Calculated properties

crystal  symmetry  case  functional  remark  ²⁹Si Fermi contact term [MHz]  axial spin-dipolar term b of the ²⁹Si A-tensor (A∥ = a_iso + 2b) [MHz]
diamond cubic elemental silicon  Fd-3m  interstitial vanadium, charge +1, spin 2, about D2d symmetry, nucleus: Si with 4 Si at 2.35 to 2.42 Å and 1 V at 2.75 Å, 2.75 Å from the atom with the most spin, mean of 2 alike  DD-PBE0 on HSE06 geometries  the ground state is unsure; the isotropic part lacks core polarization  1.42  -2.28